First-principles data

Q: What does r2SCAN meta-GGA give for Ba2TmRuO6 in Fm-3m?
A: The density is 7.47 g/cm³ and the energy above competing phases is -79 meV/atom.

Task: estimate the r2SCAN meta-GGA result for Np2Co3Si in P6_3/mmc.
Answer: density 13.17 g/cm³, energy above competing phases -49 meV/atom, cohesive energy 4.94 eV/atom and states at Fermi level 0.50 per eV per atom

Task: estimate the r2SCAN meta-GGA result for La(CN2)Cl in P2_1/m.
Answer: density 4.43 g/cm³, energy above competing phases -48 meV/atom and cohesive energy 5.95 eV/atom

Q: What does r2SCAN meta-GGA give for half-Heusler LiInSn in F-43m?
A: The density is 5.26 g/cm³ and the cohesive energy is 2.71 eV/atom.

Task: estimate the r2SCAN+rVV10 result for Tl2HgO2 in C2/m.
Answer: density 9.96 g/cm³ and cohesive energy 2.87 eV/atom

Task: estimate the r2SCAN meta-GGA result for trinickel tellurate in R3.
Answer: density 6.42 g/cm³, energy above competing phases -36 meV/atom and cohesive energy 4.50 eV/atom

Task: estimate the r2SCAN meta-GGA result for U3SbO4 in P4/mmm.
Answer: density 10.80 g/cm³, cohesive energy 6.76 eV/atom and states at Fermi level 0.45 per eV per atom

Q: What does r2SCAN+D4 give for rhodium(III) oxide hydroxide in Pna2_1?
A: The density is 6.91 g/cm³.